| Formula | Symmetry | System | Theory | Remark | Result |
|---|---|---|---|---|---|
| Al | Fm-3m | free-standing 0.8 nm thick (100) film, 4 atomic layers, 300 K, current along [011] | DFT-r2SCAN | not checked against measurements | conductance per unit width in the ballistic limit 15.2 G₀/nm; area-normalized ballistic conductance 1.48 ×10¹⁵ S/m²; ballistic conductance per unit area normalised by its bulk value 1.08; electrical conductivity normalized to the bulk value for the same constant relaxation time 1.01 |
| the gas-phase abstraction SiH3N(CH3)2 + NH2 → SiH2N(CH3)2 + NH3 | - | - | PW6B95-D3(BJ)//ωB97X-D3(BJ) | - | enthalpy change from reactants to products at 298 K -80.1 kJ/mol |
| LuNiAl2 | Cmcm | r2SCAN structure, axes a < c < b | r²SCAN + Boltzmann transport with a constant mean free path | this method missed its lab check; so anisotropic that a polycrystal's value can lie far from the mean | Hall carrier concentration nH at 295 K (from the magnitude of the mean RH) 2.24 ×10²² cm⁻³; Hall mobility at 295 K normalized to a 1 nm mean free path 1.67 cm2/V·s |
| Si0.5Ge0.5(100)-(2×1), with one H on each dimer atom | - | O atom (bonded to 2 O) of intact adsorbed O3, coverage 0.82 per nm² | r²SCAN ΔSCF on r²SCAN+rVV10 geometries | one random arrangement of the alloy; at best metastable, as a reacted form is lower; a bond of the surface opens; less sure, as electrons probably drifted into a level that the hole pulls down | O 1s core-level binding energy (CLBE, from the surface's pre-adsorption vacuum level, aligned to one measured peak) 538.24 eV |
| oxidative-addition intermediate in the homogeneous gas reaction between RhCl(CO)2 and SiH4 that produces RhH(SiH3)Cl(CO)2 | - | singlet, with both the reactant and the product bonds | PBE0-D3(BJ)//ωB97X-D3(BJ) | not checked against measurements | H(298 K) − ΣH(free reactants, 298 K) -75.8 kJ/mol |
| amorphous InGaZnO4 (cooled at 3 K/ps) | - | O atom (bonded to 3 Ga; 2.48 Å from the defect) at interstitial H (charge -1; as H on metal; nearest metals Zn at 1.6 Å, Ga at 2.0 Å, Zn at 2.2 Å, Zn at 2.8 Å and Ga at 2.9 Å) | DFT-r2SCAN | not checked against measurements; a learned potential made the glass; usually not the lowest form at this charge; without the cell's charged background, about 0.2 eV higher per unit of positive charge; with the core hole its sign may differ | ΔEB(O 1s, initial state) with respect to the pristine-film O average 0.81 eV; defect-induced initial-state shift in the O 1s binding energy of the same atom -0.19 eV |
| gas-phase dissociation disilazane⁺ → SiH3NH + SiH3⁺ | - | - | ωB97M-V//ωB97X-D3(BJ) | not checked against measurements | dissociation energy at 0 K 3.38 eV |
| reaction of [Si(OH)4] with C9H7NO in water to give [Si(C9H6NO)(OH)3] and H2O | - | ligand, in any protonation state: 8-hydroxyquinolinate | PBE0-D3(BJ)/SMD//B3LYP-D4 with 12 explicit outer waters | not checked against measurements, and ωB97M-V/SMD's mean absolute error on binding constants is 1.8 log units | log10 equilibrium constant (25 °C) -3.4 |